* cubic Tl3TaSe4 (thallium tantalum selenide) (space group I-43m): AMSET without the carriers' screening of phonons (r2SCAN's bands fitted to HSE06's, with spin-orbit coupling) relative contribution of polar optical phonons to electron scattering in the pure crystal at 600 K 95 %, AMSET n-type PF_best/PF_worst at 600 K and the optimal doping for the best axis 1.0, AMSET-calculated best-axis power factor (PF) at 600 K, maximized over electron concentration 9.3 μW/(cm K²), n-type electrical conductivity from AMSET at a carrier density of 10¹⁹ cm⁻³ and T = 600 K 7 S/cm, electron drift mobility μ computed using AMSET at a carrier density of 10¹⁹ cm⁻³ and 600 K 4 cm²/(V s)